Crystal, System, Theory, Remark, Result
isolated neutral Mn–Br diatomic system, "lowest state found, referenced to the free atoms", scalar-relativistic ωB97M-V, not checked against measurements, potential energy of interaction with the atoms 2 Å apart -1.767 eV
"loss of one H atom from adsorbed CH3CH2CH2CH2 to the Mo(110) surface, leaving CH3CH2CHCH2* and H*", -, harmonic transition-state theory on RPBE//rev-vdW-DF2, -, "log10(kf/s⁻¹) at 200 °C 10.5; log10(kf/s⁻¹) at 300 °C 10.9; log10(kf/s⁻¹) at 400 °C 11.3; log10 of the reverse rate constant in s⁻¹ at 300 °C, per site at unit coverages 7.5"